Calculated properties

Task: estimate the r2SCAN+rVV10 result for F-43m SiGe(110) on R3c BiFeO3(11-20).
Answer: work of interfacial separation 2.54 J/m2, shortest film–substrate distance 1.66 Å and interface dipole 0.42 eV

Q: What does r2SCAN+rVV10 give for Zr-terminated SrZrO3(101) with a Pd(111) overlayer (remark: this method failed a lab check: a work of adhesion's change between two substrates)?
A: The work of separation (WoS) is 1.42 J/m2, the work of adhesion (capped at twice the metal surface energy) is 1.42 J/m2 and the Young–Dupré contact angle is 104 degrees.

Q: What does r2SCAN+rVV10 give for corundum-type Al2O3(0001) with a Be(0001) overlayer (remark: this method failed its lab check)?
A: The work of separation (WoS) is 1.07 J/m2, the work of adhesion (capped at twice the metal surface energy) is 1.07 J/m2 and the Young–Dupré contact angle is 118 degrees.

Task: estimate the HSE06+SOC result for the interface of GaP0.5625As0.4375 with AlP0.25As0.75, strained to GaAs (110).
Answer: ΔEc (AlP0.25As0.75 relative to GaP0.5625As0.4375) -0.159 eV, ΔEv (GaP0.5625As0.4375 relative to AlP0.25As0.75) 0.477 eV, calculated bandgap of GaP0.5625As0.4375 1.664 eV and calculated bandgap of AlP0.25As0.75 1.982 eV

Task: estimate the r2SCAN+rVV10 result for P-6m2 WC(11-20) on P2/c Lu2WO6(100).
Answer: shortest film–substrate distance 2.02 Å and interface dipole 0.80 eV

Task: estimate the r2SCAN with HSE06 band edges result for the AlN(10-10)–SrVO3 interface (remark: this method failed its lab check).
Answer: n-type SBH 3.52 eV and p-type SBH 2.08 eV

Q: What does r²SCAN give for Se substituting for P at the TiN(001)/InP(001) interface (1.43×10¹⁴ cm⁻²) (remark: the Fermi level reaches a band edge; a lone dopant may differ; an idealized interface; this method failed its lab check on Si and Ge)?
A: The n-type Schottky barrier ΦBn is 0.26 eV and the SBH for holes is 0.77 eV.

Task: estimate the r2SCAN+rVV10 result for P42/mnm Bi2MgO6(101) on Cmc21 Zn2PN3(100).
Answer: work of interfacial separation 2.19 J/m2, shortest film–substrate distance 1.87 Å and interface dipole 1.01 eV

Task: estimate the r2SCAN+rVV10 with HSE06 band edges result for a Fm-3m Au(100) contact to P-3m1 SrZn2P2(0001) (remark: this method failed a lab check: a barrier's change between two metals on one substrate).
Answer: n-type SBH 0.82 eV and p-type SBH 0.62 eV

Task: estimate the r2SCAN with dielectric-dependent hybrid r2SCAN band edges result for amorphous Hf0.7Si0.3O2 on Si(001) (remark: a learned potential made the glass; doubtful; this method failed its lab check).
Answer: barrier from the valence band of Si to the conduction band of Hf0.7Si0.3O2 2.98 eV

Task: estimate the r2SCAN+rVV10 with HSE06 band edges result for monolayer WTe2 stacked on monolayer W0.25Mo0.75Se2 (remark: this method failed a lab check: barrier for holes).
Answer: ΔEv (W0.25Mo0.75Se2 relative to WTe2) -0.787 eV

Task: estimate the r2SCAN+rVV10 result for Cmc21 HfGeTe4(010) on F-43m GaN(110).
Answer: work of interfacial separation 0.35 J/m2, shortest film–substrate distance 2.14 Å and interface dipole -0.24 eV